Sn$_3$Si (P-4m2), uniaxial strain ε = -0.8% along [110]
functional: GFN1-xTB (tight binding)
strain energy: 0.246 meV atom⁻¹
uniaxial stress (+ tensile, − compressive): -0.319 GPa

Ni$_2$MnGa (Fm-3m), +3% biaxial strain parallel to (111)
functional: MACE-MPA-0 (machine-learned potential)
strain energy: 22.94 meV atom⁻¹
mean in-plane stress σ$_∥$ (positive = tensile): 9.358 GPa

GeSi$_7$C$_8$ (P3m1), +2.25% shear deformation between [1-100] and [0001]
functional: GFN1-xTB (tight binding)
strain energy: 1.999 meV atom⁻¹
τ: 2.491 GPa

MnFe$_2$Co (P2/m), +2% biaxial strain parallel to (001)
functional: PET-OMat-S (machine-learned potential)
strain energy: 7.527 meV atom⁻¹
mean in-plane stress σ$_∥$ (positive = tensile): 5.003 GPa

Ga$_4$PAs$_2$Sb (Pm), -0.5% biaxial strain parallel to (100)
functional: GFN1-xTB (tight binding)
strain energy: 0.466 meV atom⁻¹
mean in-plane stress σ$_∥$ (positive = tensile): -0.614 GPa

Sb$_4$SeTe$_5$ (P1), +0.5% biaxial strain parallel to (010)
functional: PBE+D3(BJ)
remark: doubtful: it relaxed to a cell whose proportions differ from the given one's by over 8%
strain energy: 0.313 meV atom⁻¹
mean in-plane stress σ$_∥$ (positive = tensile): 0.320 GPa

TiO2 (P3121), +2% biaxial strain in the (0001) plane
functional: GFN1-xTB (tight binding)
strain energy: 2.505 meV atom⁻¹
mean in-plane stress σ$_∥$ (positive = tensile): 1.181 GPa

Sn$_2$SSe$_3$ (P3m1), -1% biaxial strain parallel to (0001)
functional: PET-OMat-S+D3(BJ) (machine-learned potential)
strain energy: 1.909 meV atom⁻¹
mean in-plane stress σ$_∥$ (positive = tensile): -1.243 GPa

Ta$_2$O$_5$ (Pmm2), uniaxial strain ε = +0.8% along [010]
functional: DFT-PBE
strain energy: 0.407 meV atom⁻¹
uniaxial stress (+ tensile, − compressive): 1.531 GPa

Ge$_5$SiN$_8$ (Pm), uniaxial strain ε = +2.25% along [010]
functional: PET-OMAD-S (machine-learned potential)
strain energy: 6.834 meV atom⁻¹
uniaxial stress (+ tensile, − compressive): 8.031 GPa

In$_4$AlSb$_5$ (Imm2), +2.25% shear deformation between [100] and [001]
functional: PET-OMAD-S (machine-learned potential)
strain energy: 1.496 meV atom⁻¹
τ: 0.634 GPa

Ag2ZnPbS4 (I-42m), -1.2% biaxial strain in the (100) plane
functional: SevenNet-l3i5 (machine-learned potential)
strain energy: 0.858 meV atom⁻¹
mean in-plane stress σ$_∥$ (positive = tensile): -0.469 GPa

LaYAl$_2$O$_6$ (R32), uniaxial strain ε = -2.4% along [0001]
functional: MACE-MPA-0+D3(BJ) (machine-learned potential)
strain energy: 6.949 meV atom⁻¹
uniaxial stress (+ tensile, − compressive): -8.899 GPa

rock-salt ZnO (Fm-3m), +3% shear strain between [110] and [001]
functional: PBE+D3(BJ)
strain energy: 2.305 meV atom⁻¹
τ: 2.500 GPa

ZrSi$_2$O$_6$ (C222), (100) biaxial strain, ε$_∥$ = -4.5%, ε$_⊥$ = 0
functional: PET-OMAD-S (machine-learned potential)
strain energy: 42.39 meV atom⁻¹
mean in-plane stress σ$_∥$ (positive = tensile): -8.545 GPa

rock-salt SrSe, uniaxial strain ε = -2.4% along [001]
functional: SevenNet-0 (machine-learned potential)
strain energy: 4.681 meV atom⁻¹
uniaxial stress (+ tensile, − compressive): -2.084 GPa

SnPbSTe (Pmn21), -1% biaxial strain in the (010) plane
functional: rev-vdW-DF2
strain energy: 1.634 meV atom⁻¹
mean in-plane stress σ$_∥$ (positive = tensile): -0.865 GPa

PdNiSi$_2$ (Pmn2$_1$), (100) biaxial strain, ε$_∥$ = +1%, ε$_⊥$ = 0
functional: SevenNet-l3i5 (machine-learned potential)
strain energy: 2.756 meV atom⁻¹
mean in-plane stress σ$_∥$ (positive = tensile): 3.172 GPa

HfS$_3$ (P2$_1$/m), (001) biaxial strain, ε$_∥$ = +4.5%, ε$_⊥$ = 0
functional: SevenNet-l3i5+D3(BJ) (machine-learned potential)
strain energy: 25.39 meV atom⁻¹
mean in-plane stress σ$_∥$ (positive = tensile): 4.238 GPa

InGaTe2 (P-6m2), +1.6% biaxial strain in the (0001) plane
functional: PET-OMAD-S+D3(BJ) (machine-learned potential)
strain energy: 3.652 meV atom⁻¹
mean in-plane stress σ$_∥$ (positive = tensile): 1.154 GPa

Hf2ZrNbO8 (Amm2), +0.5% biaxial strain in the (010) plane
functional: DFT-PBEsol
strain energy: 0.372 meV atom⁻¹
mean in-plane stress σ$_∥$ (positive = tensile): 1.483 GPa

SnSi$_7$ (R3), -3% biaxial strain parallel to (11-20)
functional: DFT-PBEsol
strain energy: 21.11 meV atom⁻¹
mean in-plane stress σ$_∥$ (positive = tensile): -5.870 GPa

Ti2WMoSi4 (Pmm2), +3% biaxial strain in the (001) plane
functional: MACE-MPA-0 (machine-learned potential)
remark: doubtful: it relaxed to a cell whose proportions differ from the given one's by over 8%
strain energy: 19.86 meV atom⁻¹
mean in-plane stress σ$_∥$ (positive = tensile): 7.005 GPa

ZrTiN (Cmmm), uniaxial strain ε = +1% along [010]
functional: PET-OMAD-S (machine-learned potential)
strain energy: 1.226 meV atom⁻¹
uniaxial stress (+ tensile, − compressive): 2.818 GPa

Cd$_2$SeTe (P3m1), (11-20) biaxial strain, ε$_∥$ = -1.5%, ε$_⊥$ = 0
functional: Stillinger-Weber (force field)
strain energy: 4.916 meV atom⁻¹
mean in-plane stress σ$_∥$ (positive = tensile): -1.749 GPa

CsLiH$_4$SO$_5$ (Cm), +3% biaxial strain parallel to (001)
functional: DFT-PBE
strain energy: 2.736 meV atom⁻¹
mean in-plane stress σ$_∥$ (positive = tensile): 1.317 GPa

CoAl$_3$ (Pm-3m), uniaxial strain ε = -3% along [111]
functional: CHGNet 0.3.0 (machine-learned potential)
strain energy: 5.040 meV atom⁻¹
uniaxial stress (+ tensile, − compressive): -4.104 GPa

Ba$_2$ZrTiO$_6$ (P4/mmm), uniaxial strain ε = +1% along [001]
functional: rigid-ion Morse (force field)
strain energy: 1.037 meV atom⁻¹
uniaxial stress (+ tensile, − compressive): 2.367 GPa

Ru3RhCo2Al6 (Cm), -2.4% biaxial strain in the (001) plane
functional: DFT-PBEsol
strain energy: 21.51 meV atom⁻¹
mean in-plane stress σ$_∥$ (positive = tensile): -11.69 GPa

ThCr2Si2-type BaFe$_2$As$_2$, uniaxial strain ε = -1.6% along [001]
functional: PET-OMat-S (machine-learned potential)
strain energy: 0.817 meV atom⁻¹
uniaxial stress (+ tensile, − compressive): -0.905 GPa

In$_2$GaAlAs$_4$ (Pmm2), (010) biaxial strain, ε$_∥$ = +3.6%, ε$_⊥$ = 0
functional: CHGNet 0.3.0 (machine-learned potential)
strain energy: 19.47 meV atom⁻¹
mean in-plane stress σ$_∥$ (positive = tensile): 3.000 GPa

ZrTiO$_4$ (Cmmm), (100) biaxial strain, ε$_∥$ = -2.4%, ε$_⊥$ = 0
functional: DFT-PBE
strain energy: 25.34 meV atom⁻¹
mean in-plane stress σ$_∥$ (positive = tensile): -14.60 GPa